Computed values

| Crystal | Space group | Method | Result |
|---|---|---|---|
| Hg2 Pb1 Te4 Zn1 | P-4m2, #115 | HISS+SOC | V/N 35.6 A^3/atom |
| Hg1 I1 In1 | F-43m, #216 | SevenNet-l3i5 (machine-learned potential) | E_f -0.24 eV atom⁻¹ |